Ba2GaSb2 [C2/m], 121Sb Mössbauer spectroscopy
functional: r2SCAN+rVV10
mean isomer shift against InSb: 0.40 mm/s

PtRhSb4 [P2_1/c], 121Sb Mössbauer spectroscopy
functional: r²SCAN
mean isomer shift against InSb: -0.53 mm/s

ordered SrRh2Sb1.5As0.5 [P-4m2], 121Sb Mössbauer spectroscopy
functional: r²SCAN
mean isomer shift against InSb: 1.58 mm/s

AgPt12Sb3 [P4/mmm], 121Sb Mössbauer spectroscopy
functional: r²SCAN
mean isomer shift against InSb: 0.65 mm/s

robinsonite (Pb4S13Sb6), 121Sb Mössbauer spectroscopy
functional: r2SCAN+rVV10
mean isomer shift against InSb: -5.78 mm/s